With r2SCAN meta-GGA, we obtain for GaNi<sub>2</sub>Sc<sub>7</sub> (space group P4<sub>2</sub>/nmc) (wavelength: 633, thickness: 10) a CIE b* of 5, a chroma √(a*² + b*²) of 5, a total solar absorptance of a smooth, flat surface of 44 %, a daylight transmittance at a film thickness of 10 nm of 25 %, a spectral width of the hyperbolic region of 0.00 eV and a reflectance contrast between polarisations at 633 nm of 3 points. With rev-vdW-DF2, we obtain for Hg<sub>3</sub>O<sub>7</sub>S<sub>2</sub> (space group C2/c) a calculated density of 6.20 g/cc and a formation energy with respect to competing phases of 42 meV atom⁻¹. Calculations on CuGaSnTe<sub>4</sub> (space group I-4) with HSE06 hybrid DFT yield a theoretical bandgap energy of 0.95 eV. Calculations on Sb<sub>2</sub>Te<sub>7</sub> (space group C2/m) (no spin) with rev-vdW-DF2 yield a mean atomic volume of 31.9 A^3/atom.